HfPt6Ag (space group No. 123) was studied in DFT-PBEsol, where its electronic density of states near the Fermi level (within about 0.4 eV) equals 0.787 states/eV per atom.
Within DFT (r2SCAN), La3Ag5Zn6 (space group No. 12) is found to have an electronic density of states near the Fermi level (within about 0.4 eV) of 0.551 states/eV per atom.